DFT results

Within DFT (LDA), a neutral Al vacancy (site 2 of 2) in InGaAl2O6 (Cm) (30-atom cell) is found to have a mean outward shift of the defect site's first shell of neighbours of 0.185 Å and a largest shift of a host atom of 0.404 Å.
A neutral vacant O site in fergusonite LaNbO$_{4}$ (supercell of 24 atoms) was studied in DFT-PBEsol, where its mean outward shift of the defect site's first shell of neighbours equals -0.066 Å and its largest shift of a host atom equals 0.181 Å.